DFT (r2SCAN) predicts that Al4AuBa2Pt in Amm2 has a resistivity–mean free path product along the worst axis of 31.3 ×10⁻¹⁶ Ω m².